Q: What does HSE06 on r²SCAN geometries give for a Ga atom (bonded to 5 O; 3.12 Å from the defect) at interstitial H (charge +1; as a hydroxyl; nearest metals Ga at 2.4 Å, Ga at 2.4 Å, Zn at 2.6 Å, Zn at 2.7 Å and In at 2.8 Å) in amorphous oxide with a metal composition of In:Ga:Zn = 1:2:1 (remark: such values missed their lab check; a learned potential made the glass; the sign means little, as η is near 1)?
A: The ⁷¹Ga quadrupolar coupling constant C_Q is 9.3 MHz.

Q: What does r2SCAN give for a Ga atom (with a share of the trapped electrons; neighbours O at 1.86, 1.90 and 1.95 Å; nearest metal Zn at 2.40 Å; 4.0 Å from the defect) at interstitial H (charge -1; as a hydroxyl; nearest metals Zn at 2.4 Å, Ga at 2.4 Å, Zn at 2.4 Å, Zn at 2.6 Å and Ga at 3.2 Å) in amorphous ternary oxide containing gallium and zinc in a mole ratio of 1 to 1 (remark: such values missed their lab check; a learned potential made the glass; metals trap two of the electrons; includes a lasting rearrangement of the glass)?
A: The ⁷¹Ga quadrupolar coupling constant C_Q is -23.8 MHz and the ηQ is 0.64.

Q: What does HSE06 on r²SCAN geometries give for a Ga atom (with a share of the trapped electrons; neighbours O at 1.85, 1.86 and 1.89 Å; nearest metal In at 2.53 Å; 3.61 Å from the defect) at interstitial H (charge -1; as a hydroxyl; nearest metals Ga at 2.5 Å, Ga at 2.7 Å, In at 2.7 Å, In at 2.7 Å and Zn at 2.8 Å) in amorphous In-Ga-Zn oxide (In:Ga:Zn = 1:4:1) (remark: such values missed their lab check; a learned potential made the glass; metals trap two of the electrons, and in HSE06 such forms are almost never as stable as charge +1; includes a lasting rearrangement of the glass)?
A: The ⁷¹Ga quadrupolar coupling constant C_Q is -11.0 MHz and the ηQ is 0.64.

Q: What does HSE06 on r²SCAN geometries give for a Ga atom (bonded to 5 O at 1.86 to 2.00 Å) in amorphous In-Ga-Zn oxide (In:Ga:Zn = 1:3:2) (defect-free, quenched sample 6) (remark: such values missed their lab check; a learned potential made the glass)?
A: The ⁷¹Ga quadrupolar coupling constant C_Q is -13.1 MHz.

Q: What does r2SCAN give for a Ga atom (bonded to 5 O; 3.77 Å from the defect) at interstitial H (charge -1; as a hydroxyl; nearest metals Ga at 2.4 Å, Ga at 2.6 Å, Ga at 3.0 Å, Ga at 3.4 Å and Ga at 3.4 Å) in amorphous-phase Ga2O3 (remark: such values missed their lab check; a learned potential made the glass; metals trap two of the electrons; includes a lasting rearrangement of the glass)?
A: The ⁷¹Ga quadrupolar coupling constant C_Q is -28.1 MHz and the ηQ is 0.09.

Task: estimate the r2SCAN result for a Ga atom (bonded to 4 O; 3.76 Å from the defect) at an O vacancy holding one H (charge -1; as H on metal; the missing O was bonded to 3 Ga; nearest metals Ga at 1.4 Å, Ga at 1.9 Å, Ga at 2.0 Å, Ga at 3.2 Å and Ga at 3.5 Å) in amorphous ternary oxide containing indium and gallium in a mole ratio of 1 to 5 (remark: such values missed their lab check; a learned potential made the glass; metals trap two of the electrons, and in HSE06 such forms are almost never as stable as charge +1).
Answer: ⁷¹Ga quadrupolar coupling constant C_Q 29.6 MHz and ηQ 0.87

Task: estimate the LAK on r²SCAN geometries result for a Ga atom (bonded to 5 O; 3.98 Å from the defect) at an O vacancy (charge 0; the missing O was bonded to 2 In and 1 Ga; nearest metals Ga at 1.6 Å, In at 1.8 Å, In at 2.5 Å, In at 3.3 Å and In at 3.5 Å) in amorphous oxide with a metal composition of In:Ga:Zn = 4:1:1 (remark: such values missed their lab check; a learned potential made the glass).
Answer: ⁷¹Ga quadrupolar coupling constant C_Q -12.3 MHz

Task: estimate the r2SCAN result for a Ga atom (bonded to 5 O at 1.87 to 2.00 Å) in amorphous ternary oxide containing indium and gallium in a mole ratio of 3 to 1 (defect-free, quenched sample 8) (remark: such values missed their lab check; a learned potential made the glass).
Answer: ⁷¹Ga quadrupolar coupling constant C_Q 23.0 MHz and ηQ 0.48